Computed values

Formula; Space group; System; Functional; RPA reaction energy for release of solid tellurium [eV per Te atom]
Bi₂MgTe₄; R3̄m, No. 166; -; the RPA on a reaction (on r2SCAN's orbitals); 0.33
SnGeTe2; R-3m; reaction: release_Te; the RPA on a reaction (on r2SCAN's orbitals); -0.11